Calculated properties

Formula & Symmetry & Case & Functional & Remark & Result \\
\hline
Ti$_{2}$NbRuAl$_{4}$ & Pmmm & - & SOGGA & - & DOS within ~0.4 eV of E$_{F}$ 0.648 states/eV per atom \\
SnTeS$_{4}$ & Pmn2$_{1}$ & two-dimensional (2D) nanosheet, 3 layers & DFT (LDA) & - & hole effective mass m$_{h}$* harmonically averaged over directions 0.549 m₀ \\
B2CS & I-42d & (110) surface, 7.3 Å film & MVS & - & conduction band minimum below the vacuum level 4.18 eV \\
ZrNbSn$_{2}$S$_{8}$ & Pm & Al$_{\mathrm{Sn}}$ (site 2 of 2), 1 in 8 & r2SCAN+D3(BJ) & - & DOS within ~0.4 eV of E$_{F}$ 0.192 states/eV per atom \\
Nb$_{4}$N$_{5}$ & I4/m & - & HISS+SOC & - & calculated E$_{gap}$ 0.00 eV \\
Li2Tl & Cmcm & In substituting for Tl, 1 in 12 & DFT-PBEsol & - & DOS within ~0.4 eV of E$_{F}$ 0.289 states/eV per atom \\
scheelite-type SrCrO$_{4}$ & - & Mo$_{\mathrm{Cr}}$, 1 in 4 & hybrid DFT (HSE06) & - & energy of substitution -2.17 eV \\
CaZnCl$_{4}$ & I4$_{1}$/a & - & PBEsol+D3(BJ) & doubtful & hole effective mass m$_{h}$* harmonically averaged over directions 1.566 m₀ \\
CdSn3Se4 & P4/mmm & (110) surface, 8.8 Å film & DFT-PBEsol & - & vacuum work function 3.97 eV \\
(11$\bar{2}$0) ordered Cs$_{0.5}$Rb$_{0.5}$YSe$_{2}$ surface & P$\bar{6}$m2 & 10.4 Å film & DFT-PBEsol & - & surface formation energy 0.56 J/m^2 \\
Ga5Al2PAs6 & I-4m2 & - & DFT-PBEsol & - & calculated largest gap near E$_{F}$ 0.829 eV; calculated E$_{gap}$ (HOMO-LUMO) 0.829 eV \\
HfS$_{2}$ & R$\bar{3}$m & - & optB88-vdW & - & calculated E$_{g}$^dir 1.900 eV \\
(110) Fe$_{2}$Ir surface & C2/m & 5.3 Å film & DFT-PBEsol & - & net magnetic moment μ 1.88 Bohr magnetons per atom \\
SnPt3Se8 & P-3m1 & In substituting for Pt (site 1 of 2), 1 in 9 & DFT (r2SCAN) & - & DOS within ~0.4 eV of E$_{F}$ 0.150 states/eV per atom \\
SrAsH & R3m & O$_{\mathrm{i}}$ (q = 0), 48-atom cell & MGGAC & - & calculated largest gap near E$_{F}$ 1.418 eV; calculated E$_{gap}$ (HOMO-LUMO) 1.418 eV \\
Sr$_{6}$ZrO$_{8}$ & Fm$\bar{3}$m & - & DFT (r2SCAN) & doubtful & hole effective mass m$_{h}$* harmonically averaged over directions 1.353 m₀ \\